Computed values

1. Bi₂Sb₂Se₃Te₂S (space group No. 8): PET-MAD-S 1.6+D3(BJ) (machine-learned potential) cell volume per atom 29.8 A^3/atom